| Crystal | Symmetry | Method | Remark | Energy per atom referenced to the P4/nmm structure [meV atom⁻¹] |
|---|---|---|---|---|
| FeSe | F-43m, No. 216 | rev-vdW-DF2 | not the ground state; doubtful | 319.2 |
| rhombohedral LaOF | R-3m, No. 166 | MACE-MPA-0 (machine-learned potential) | - | 5.38 |
| B2 InBi | - | PBE | doubtful: it includes the strain energy of another functional's geometry | 66.77 |
| WS3 | P-421m | PBE+D3(BJ) | - | -115.1 |
| LaTe2 | P63/mmc | LDA | doubtful: it includes the strain energy of another functional's geometry | 382.9 |
| NiFe | Pm-3m, No. 221 | EAM (force field) | - | -19.34 |
| hexagonal WO3 | P6/mmm, No. 191 | WC | - | 16.00 |
| TiCd | Pm-3m, No. 221 | r²SCAN | - | 137.3 |